First-principles data

At the r²SCAN level, neutral Ni on the Pt site in ZrPtNi₄ (F-43m) (pure-element reservoirs, 24-atom supercell) shows a formation energy of 1.30 eV.

At the PET-OMat-S (machine-learned potential) level, a neutral Sb-on-Ca antisite in Ca2Pt3Sb (R-3m) (24-atom cell, from the pure elements) shows a formation energy of 1.89 eV.

At the PET-OMat-S (machine-learned potential) level, a neutral Ti monovacancy (site 1 of 2) in Ti₂GaGe₃ (Amm2) (pure-element reservoirs, 54-atom supercell) shows a formation energy of 2.15 eV.

At the optB88-vdW level, the neutral Cu self-interstitial in K₂CuP (Cmcm) (pure-element reservoirs, 32-atom supercell) (remark: doubtful: it includes the strain energy of another functional's geometry) shows a formation energy of 2.53 eV.

According to WC, a neutral Au interstitial in BaAuIn3 (I4mm) (25-atom cell, from the pure elements) (remark: doubtful: it includes the strain energy of another functional's geometry) has a formation energy of 0.60 eV.

According to GAM, a neutral Ir monovacancy in SrLaIr (P3m1) (pure-element reservoirs, 27-atom supercell) (remark: doubtful: it includes the strain energy of another functional's geometry) has a formation energy of -0.14 eV.

According to GGA-PBEsol, a neutral Y monovacancy in Y₂Ge₂Bi (P4/mbm) (pure-element reservoirs, 30-atom supercell) (remark: doubtful) has a formation energy of 2.42 eV.

According to SCAN+rVV10, neutral Pt on the Si site (8-fold site) in Mg₂Pt₄AlSi₃ (P-4m2) (pure-element reservoirs, 40-atom supercell) (remark: doubtful: it includes the strain energy of another functional's geometry) has a formation energy of -1.12 eV.

At the DFT-LDA level, neutral Li at an interstitial site in NaIn₂GaF₆ (Fm-3m) (pure-element reservoirs, 40-atom supercell) (remark: doubtful: it includes the strain energy of another functional's geometry) shows a formation energy of -0.27 eV.

According to SevenNet-0 (machine-learned potential), a neutral Mg monovacancy in Mg₂AuAg (P4/mmm) (pure-element reservoirs, 32-atom supercell) (remark: doubtful: it relaxed to a cell whose proportions differ from the given one's by over 8%) has a formation energy of 1.18 eV.

At the r2SCAN+D3(BJ) level, a neutral O vacancy (site 4 of 5) in La3Ti4O12 (Amm2) (38-atom cell, from the pure elements) shows a formation energy of 6.58 eV.

At the DFT-LDA level, a neutral Si monovacancy (next to 3 Ge and 1 Sn) in Sn₂SiGe₂ (P1) (pure-element reservoirs, 30-atom supercell) shows a formation energy of 0.95 eV.

At the rVV10 level, a neutral O monovacancy (5-fold site) in MgSnO₂ (Aem2) (pure-element reservoirs, 32-atom supercell) shows a formation energy of 5.68 eV.

At the r2SCAN+SOC level, a neutral Ca monovacancy in Ca₂IrCuN (P4/mmm) (pure-element reservoirs, 30-atom supercell) (remark: doubtful: it includes the strain energy of another functional's geometry) shows a formation energy of 2.68 eV.

According to rVV10, a neutral U monovacancy in U₂Ir₂Sn (P4/mbm) (pure-element reservoirs, 30-atom supercell) (remark: doubtful: it includes the strain energy of another functional's geometry) has a formation energy of 2.67 eV.

At the MACE-MPA-0 (machine-learned potential) level, a neutral Pt vacancy in Sc2PtSn (P21/m) (32-atom cell, from the pure elements) shows a formation energy of 3.00 eV.

According to MS1, a neutral Nb vacancy (next to 6 Se) in NbWS2Se2 (P3m1) (48-atom cell, from the pure elements) (remark: doubtful: it includes the strain energy of another functional's geometry) has a formation energy of 3.93 eV.

At the GGA-PBEsol level, neutral Ge on the Ir site (site 1 of 3) in La₂Ir₄ZnGe₃ (P-4m2) (pure-element reservoirs, 30-atom supercell) shows a formation energy of 1.43 eV.

According to DFT-LDA, a neutral Nb vacancy (site 1 of 3) in Nb5Ru (P4/mmm) (24-atom cell, Nb-rich) (remark: doubtful: it includes the strain energy of another functional's geometry) has a formation energy of 3.55 eV.

At the MACE-MPA-0 (machine-learned potential) level, the neutral Zr self-interstitial in SnZrO₃ (R-3) (pure-element reservoirs, 40-atom supercell) (remark: doubtful: it includes the strain energy of another functional's geometry) shows a formation energy of -1.21 eV.

At the SevenNet-0 (machine-learned potential) level, a neutral O monovacancy (site 1 of 5) in Lu₂Si₂O₇ (P2₁/m) (pure-element reservoirs, 44-atom supercell) shows a formation energy of 6.18 eV.

According to MACE-MPA-0 (machine-learned potential), neutral Hf on the Ti site in Cr₂TiHf₂N₅ (R-3m) (pure-element reservoirs, 40-atom supercell) has a formation energy of -0.03 eV.

At the PET-MAD-S 1.6 (machine-learned potential) level, neutral He at an interstitial site in AuAg (P-3m1) (Au-rich environment, 36 atoms per supercell) shows a formation energy of 2.94 eV.

According to GGA-PBEsol, a neutral Co monovacancy in LaCoN₃ (P-1) (pure-element reservoirs, 30-atom supercell) has a formation energy of 1.51 eV.

At the r²SCAN level, a neutral Zn monovacancy (next to 4 Ni, 9 Zn and 1 Zr) in ZrNi₅Zn₇ (C2) (pure-element reservoirs, 26-atom supercell) shows a formation energy of 1.41 eV.

According to GGA-PBEsol, a neutral Ce monovacancy in CeAgCd₂ (Fm-3m) (pure-element reservoirs, 32-atom supercell) has a formation energy of 0.39 eV.

At the PET-OMat-S (machine-learned potential) level, a neutral Zn monovacancy (next to 3 Se and 1 Te) in Zn₃Se₂Te (C222) (pure-element reservoirs, 24-atom supercell) shows a formation energy of 2.69 eV.

According to PET-OMat-S (machine-learned potential), a neutral Ge vacancy in KLaGeS4 (P21) (28-atom cell, from the pure elements) has a formation energy of 3.32 eV.

According to mBEEF, a neutral Cu interstitial in AcHgO6I (P312) (27-atom cell, from the pure elements) (remark: doubtful: it includes the strain energy of another functional's geometry) has a formation energy of 2.57 eV.

According to GGA-PBEsol, neutral Pt on the Pd site (site 3 of 5) in PtPd₁₂Bi₃ (P4/mmm) (pure-element reservoirs, 32-atom supercell) has a formation energy of 0.36 eV.

According to SCAN, a neutral Se vacancy in Mg2Cd2S3Se (R3m) (32-atom cell, from the pure elements) (remark: doubtful: it includes the strain energy of another functional's geometry) has a formation energy of 2.83 eV.

At the GGA-PBEsol level, a neutral As monovacancy (8-fold site) in CsZn₄As₃ (P4/mmm) (pure-element reservoirs, 32-atom supercell) shows a formation energy of 1.39 eV.